First-principles data

BaCa3Pd (space group I4mm)
functional: r²SCAN+D3(BJ)-ATM
volume per atom: 39.0 A^3/atom

tetragonal Pb3PtLa (space group I4mm)
functional: GGA-PBEsol
remark: doubtful: the cell is unstable against strain in DFT
elastic stiffness c11: 76.98 GPa
elastic stiffness c12: 63.02 GPa
elastic stiffness c13: 53.68 GPa
elastic stiffness c33: 81.19 GPa
elastic stiffness c44: -45.40 GPa

trigonal Mg3Zn3Se5Te (space group P3m1)
functional: GGA-PBEsol
elastic stiffness c13: 33.51 GPa
elastic stiffness c33: 94.67 GPa
elastic stiffness c44: 14.72 GPa
Poisson's ratio (Voigt–Reuss–Hill average): 0.337
longitudinal sound velocity vl (polycrystalline): 4.210 km/s
isotropic aggregate VS: 2.088 km/s

trigonal Ta2Nb2TiN5 (space group P3m1)
functional: r²SCAN
electrical resistivity at 300 K: 47.0 μΩ·cm

tetragonal Co4CuFeSc2C2 (space group I4/mmm), under 4 GPa pressure
functional: HSE
DOS within ~0.2 eV of EF: 0.375 states/eV per atom

Cs2KLa3Se6 (space group C2/m)
functional: GGA-PBEsol
θD from the mean sound velocity: 200.3 K
hole effective mass (harmonic mean over directions): 0.537 m0

orthorhombic Ge4SSe2Te (space group Cmmm)
functional: r²SCAN
volume per atom: 22.6 A^3/atom

rhombohedral potassium hexafluoroaurate (space group R-3)
functional: r²SCAN
static dielectric constant ε0: 5.1

trigonal IrLiS2 (space group P-3m1)
functional: HSE
calculated direct band gap: 2.376 eV

cubic SnZnTi6 (space group Pm-3)
functional: GGA-PBEsol
E_form: -0.24 eV atom⁻¹

zinc-blende magnesium selenide, -1.5% isotropic strain within the (110) plane
functional: GGA-PBEsol
strain energy: 2.744 meV/atom
average in-plane stress (tensile positive): -1.083 GPa

orthorhombic bismuth oxysulfide (space group Pnnm), under 4 GPa pressure
functional: GGA-PBEsol
remark: doubtful
one-third of the trace of the high-frequency dielectric tensor: 11.30
polarization-averaged long-wavelength refractive index: 3.362

tetragonal Sr2TeH2 (space group I4/mmm)
functional: r²SCAN-L
hole effective mass (harmonic mean over directions): 0.688 m0

SrLa2Se2F4 (space group I4/mmm), on the lattice of SrLa2S2F4
functional: GGA-PBEsol
remark: without LO-TO splitting
highest phonon wavenumber at q = 0 (without LO–TO splitting): 396 1/cm

monoclinic Zn4CdO5 (space group C2/m)
functional: r²SCAN
volume per atom: 10.4 A^3/atom

triclinic CdBeGeSO3 (space group P1)
functional: r²SCAN
mean bond length at the S site for 2-fold coordination: 2.278 Å

orthorhombic distrontium cuprate (space group Immm), +2% isotropic strain within the (010) plane
functional: PET-OMAD-S (machine-learned potential)
remark: without LO-TO splitting
highest phonon wavenumber at q = 0 (without LO–TO splitting): 560 1/cm

LaTi2Ga4 (space group I4/mmm)
functional: DFT-LDA
DOS within ~0.2 eV of EF: 0.868 states/eV per atom

tetragonal NbHfSc2Ge2 (space group P-4m2), constrained to the Sc2TiNbGe2 lattice
functional: GGA-PBEsol
lowest zone-centre optic mode frequency (negative when imaginary): 121.5 1/cm

orthorhombic BeRbCl3 (space group Cmc2_1)
functional: AM05
remark: doubtful: it includes the strain energy of another functional's geometry
E_form: -1.66 eV atom⁻¹

cubic Cu4AuSb (space group F-43m)
functional: r²SCAN
DOS within ~0.2 eV of EF: 0.212 states/eV per atom

tetragonal Al4Nb2La (space group I4/mmm)
functional: OFR2
volume per atom: 19.0 A^3/atom

tetragonal B5N4Sb (space group I-4)
functional: GGA-PBEsol
remark: without LO-TO splitting
highest phonon wavenumber at q = 0 (without LO–TO splitting): 968 1/cm

Sc2InGa2N5 (space group C2/m)
functional: GGA-PBEsol
θD from the mean sound velocity: 634.9 K